DFT results

When the reaction Ru(dmpd)* + H2 → RuH(dmpd)* + H* (with that H on an atom that held the fragment) on methylated amorphous SiO2 (a model of SiOCH), with 2.8 Si-CH3 and 1.4 OH per nm², carrying the product of O-H* + Ru(dmpd)2 → O-Ru(dmpd)* + Hdmpd (lateral cell area: 1.45 nm²) is calculated with rev-vdW-DF2//r2SCAN+rVV10 (remark: not checked against measurements; one patch of a glass that a learned potential made; the precursor's own reaction is doubtful; the slab may have a lower form), the Ea from the adsorbed state is 1.01 eV, the transition-state energy relative to the separated reactants is 0.57 eV and the energy change of reaction from isolated reactants to adsorbed products is 0.51 eV.
We ran transition-state theory on HSE06-D3(BJ)//r2SCAN+rVV10 on the reaction [C6H5N]H* + Y(MeCp)3 → [C6H5N]Y(MeCp)2* + MeCpH (Y(MeCp)3 = tris(methylcyclopentadienyl)yttrium) at a full inhibitor layer of aniline (bound by aniline + OH* → C6H6N* + H2O; 4.2 per nm²) on amorphous HfO2 with 6.7 OH/nm² (1.19 nm² supercell, gas pressure 10 Pa) (remark: not checked against measurements; from a constrained structure, not a true saddle; one patch of a glass that a learned potential made; the final products' energy is unknown; with estimated vibrations) and found that its log10 of the net turnover frequency in s⁻¹ at 150 °C, neglecting competing reactions is -40.2, its log10 of the net turnover frequency in s⁻¹ at 250 °C, neglecting competing reactions is -33.1 and its log10 of the net turnover frequency in s⁻¹ at 350 °C, neglecting competing reactions is -28.3.
We ran transition-state theory on rev-vdW-DF2//r2SCAN+rVV10 on bis(acetylacetonato)dicarbonylruthenium adsorbed on a full inhibitor layer of acetic acid (bound by AcOH → C2H3O2* + ½ H2; 7.6 per nm²), less one molecule per cell, on bare Ru(0001) surface (lateral cell area: 1.57 nm²) (remark: not checked against measurements; with estimated vibrations) and found that its activation energy of non-dissociative desorption at 250 °C (Arrhenius) is 0.64 eV, its decadic logarithm of the molecular desorption rate constant in s⁻¹ at 150 °C is 11.0 and its decadic logarithm of the molecular desorption rate constant in s⁻¹ at 250 °C is 12.5.
When the reaction C6H5* + H2 → C6H6 + H* at a full inhibitor layer of C6H6 (bound by C6H6 → C6H5* + ½ H2; 2.7 per nm²) on bare W(110) surface (1.48 nm² supercell, gas pressure 10 Pa) is calculated with transition-state theory on rev-vdW-DF2//r2SCAN+rVV10 (remark: r2SCAN+rVV10 missed its lab check on layers' densities and losses; a lower path may exist; the saddle may be that of another motion), the Arrhenius activation energy of the surface reaction starting from the adsorbed state at 250 °C is 0.54 eV, the log10(k/s⁻¹) from the adsorbed state at 250 °C is 6.0, the log10 of the reverse rate constant in s⁻¹ at 250 °C is 0.5 and the log10 of the reactive sticking probability at 250 °C is -11.1.